Computed values

| Formula | Space group | Case | Functional | Total spin moment per cell [μB] |
|---|---|---|---|---|
| SiO2 | C2 | N substituting for O (site 5 of 5), 4.17% N | DFT (r2SCAN) | 1 |